DFT results

Calculations on Ge(111), with one Cl on each top Ge atom, after adsorbing 1.6 O per nm² (1.25 nm² cell) with r²SCAN+rVV10 (remark: a rebuilt layer, which a real surface needn't reach) yield a no. of broken back bonds (whole cell) of 2.